First-principles data

With r²SCAN, we obtain for neutral V(S) (next to 2 Sn and 1 Ti) in monoclinic TiSn3S4Se4 (C2/m) (24-atom cell, from the pure elements) (remark: doubtful: it includes the strain energy of another functional's geometry) an E_form of 1.4 eV. With PBEsol, we obtain for monoclinic ordered MgHfZr0.5Ti0.5O5 (Cm) an average distance d_avg from Ti to the 6 nearest atoms of 2.002 Å and an average distance d_avg from Zr to the 6 nearest atoms of 2.095 Å. With PBEsol, we obtain for orthorhombic WSi2 (Fmmm) a DOS near EF (about ±0.4 eV) of 0.129 states/eV per atom, a direction-averaged Drude plasma frequency of 2.793 eV and a directionally averaged resistivity–mean free path product of 46.63 10⁻¹⁶ Ω m². Experiment gives WSi2 (I4/mmm) a plasma energy of 1.8 eV (along c, optical). Calculations on the hcp Tl (0001) surface (5.6 Å film) with PBE yield a surface energy per unit area of 0.3 J m-2. In experiments on Tl (phase not stated), the mean surface energy is 0.562 J/m² (525 to 559 K). Calculations on monoclinic CoCu5 (P2/m) with MACE-MPA-0 (machine-learned potential) yield a mean atomic volume of 12 Å^3/atom. Calculations on neutral V(Ta) in tetragonal TaC (I4/mmm) (under -1.6% of biaxial strain in the (001) plane, 32-atom cell) with PBE yield an average nearest-neighbor outward relaxation at the defect site of 0.005 Å and a maximum atomic displacement in the host lattice of 0.066 Å. Calculations on tetragonal Zr2PtZn (P4mm) with LDA yield a DOS near EF (about ±0.4 eV) of 0.590 states/eV per atom. With PBEsol, we obtain for As(Se) in a sheet of MoSe2 (1 in 24) (remark: doubtful) a WF of 5.4 eV.